DFT results

We ran r2SCAN meta-GGA on VWCr₂ (Fm3̄m) and found that its mean net atomic charge of V from Bader analysis is 0.75 e, its mean net atomic charge of W from Bader analysis is -0.75 e and its mean net atomic charge of Cr from Bader analysis is 0.00 e.

We ran r2SCAN meta-GGA on LaCu₂Sn₂ (P2₁/m) and found that its mean net atomic charge of La from Bader analysis is 1.51 e, its mean net atomic charge of Cu from Bader analysis is -0.43 e and its mean net atomic charge of Sn from Bader analysis is -0.33 e.

We ran r2SCAN meta-GGA on Y₂NiZn₇ (P4̄m2) and found that its mean net atomic charge of Y from Bader analysis is 1.72 e, its mean net atomic charge of Ni from Bader analysis is -0.57 e and its mean net atomic charge of Zn from Bader analysis is -0.41 e.

When Bi-IV is calculated with r2SCAN+rVV10, the mean net atomic charge of Bi from Bader analysis is 0.00 e.

When RhPd₅In₆ (Cmmm) is calculated with r2SCAN meta-GGA, the mean net atomic charge of Rh from Bader analysis is -0.75 e, the mean net atomic charge of Pd from Bader analysis is -0.61 e and the mean net atomic charge of In from Bader analysis is 0.63 e.

When Ba₃GeO (I4/mcm) is calculated with r2SCAN+rVV10, the mean net atomic charge of Ba from Bader analysis is 1.21 e, the mean net atomic charge of Ge from Bader analysis is -2.14 e and the mean net atomic charge of O from Bader analysis is -1.49 e.

We ran r2SCAN meta-GGA on TiV₆Fe₂ (C2/m) and found that its mean net atomic charge of Ti from Bader analysis is 1.08 e, its mean net atomic charge of V from Bader analysis is 0.23 e and its mean net atomic charge of Fe from Bader analysis is -1.24 e.

When Zr₅Mn₄Ga (Pmmm) is calculated with r2SCAN meta-GGA, the mean net atomic charge of Zr from Bader analysis is 0.78 e, the mean net atomic charge of Mn from Bader analysis is -0.68 e and the mean net atomic charge of Ga from Bader analysis is -1.20 e.

We ran r2SCAN+U on Rb₄BiPu₃O₁₂ (P1̄) and found that its mean net atomic charge of Rb from Bader analysis is 0.86 e, its mean net atomic charge of Bi from Bader analysis is 1.97 e, its mean net atomic charge of Pu from Bader analysis is 2.64 e and its mean net atomic charge of O from Bader analysis is -1.11 e.

When Nb₅Sb₄ (I4/m) is calculated with r2SCAN meta-GGA, the mean net atomic charge of Nb from Bader analysis is 0.64 e and the mean net atomic charge of Sb from Bader analysis is -0.80 e.

When Ra₂UZrO₆ (Fm3̄m) is calculated with r2SCAN+U, the mean net atomic charge of Ra from Bader analysis is 1.61 e, the mean net atomic charge of U from Bader analysis is 2.52 e, the mean net atomic charge of Zr from Bader analysis is 2.64 e and the mean net atomic charge of O from Bader analysis is -1.40 e.

We ran r2SCAN meta-GGA on Ce₂PtP₂O (C2/m) and found that its mean net atomic charge of Ce from Bader analysis is 1.86 e, its mean net atomic charge of Pt from Bader analysis is -0.78 e, its mean net atomic charge of P from Bader analysis is -0.81 e and its mean net atomic charge of O from Bader analysis is -1.31 e.